DFT results

Q: What does optB88-vdW on rev-vdW-DF2 geometries give for an ordered monolayer of the thiol C8H18S (R-SH → RS* + H*, R = octyl, H* on a surface anion) on bare hexagonal La2O3(0001) (4.99 molecules per nm², 2 per cell) (remark: this kind of calculation missed its lab check; such changes were mostly too negative; includes a rearrangement of the surface)?
A: The ΔWF upon coating (vacuum-level offset, band bending not included) is -0.23 eV.

Task: estimate the rev-vdW-DF2 result for an ordered monolayer of the carboxylic acid C12H24O2 (R-COOH → RCOO* + ½ H2, R = undecyl) on clean RuAl(110) (1-molecule cell, 3.99 molecules/nm²) (remark: this kind of calculation missed its lab check; r2SCAN+rVV10's magnetism here may be an artefact; such changes were mostly too negative).
Answer: ΔΦ -1.03 eV